Calculated properties

Task: estimate the MS2 result for HfVPd2Ni4Ge4 (I4mm) (remark: doubtful: it includes the strain energy of another functional's geometry).
Answer: E_f -0.42 eV per atom

Q: What does DFT-PBE give for TaNbSe3 (P21/m)?
A: The E_f is -0.80 eV per atom.

Q: What does revPBE give for B2NP (P3m1) (remark: doubtful: it includes the strain energy of another functional's geometry)?
A: The E_f is -0.28 eV per atom.

Q: What does PET-OMAD-S+D3(BJ) (machine-learned potential) give for In3Ga5Se8 (Cm)?
A: The E_f is -0.47 eV per atom.

Q: What does DFT-PBEsol give for Cs4Tl3InI8 (P-3m1) (remark: doubtful: it includes the strain energy of another functional's geometry)?
A: The E_f is -1.16 eV per atom.

Q: What does DFT-PBE give for NiBiP (Pca21) (remark: doubtful: it includes the strain energy of another functional's geometry)?
A: The E_f is -0.02 eV per atom.

Task: estimate the rSCAN result for HfZrVTiO8 (Cmm2) (remark: doubtful: it includes the strain energy of another functional's geometry).
Answer: E_f -3.37 eV per atom

Q: What does DFT (LDA) give for NaKCl2 (Cmcm) (remark: doubtful: it includes the strain energy of another functional's geometry)?
A: The E_f is -1.91 eV per atom.

Task: estimate the DFT-PBEsol result for In5NP3As (Imm2).
Answer: E_f -0.08 eV per atom

Task: estimate the DFT-r2SCAN result for InGaAlSbAs2 (Pm).
Answer: E_f -0.36 eV per atom

Q: What does DFT (LDA) give for WMoTe4 (Pm) (remark: doubtful: it includes the strain energy of another functional's geometry)?
A: The E_f is -0.20 eV per atom.

Q: What does WC give for BaSr3S6 (Imm2) (remark: doubtful: it includes the strain energy of another functional's geometry)?
A: The E_f is -1.67 eV per atom.

Q: What does vdW-DF-C09 give for CoNiSi4 (R-3m) (remark: doubtful: it includes the strain energy of another functional's geometry)?
A: The E_f is -0.47 eV per atom.

Q: What does AM05 give for CoFe (Pm-3m) (remark: doubtful: it includes the strain energy of another functional's geometry)?
A: The E_f is 0.42 eV per atom.

Task: estimate the DFT (LDA) result for MoWIr2O8 (P-1) (remark: doubtful: it includes the strain energy of another functional's geometry).
Answer: E_f -1.68 eV per atom

Task: estimate the DFT-PBEsol result for YInGa4Al2N8 (Cm).
Answer: E_f -0.82 eV per atom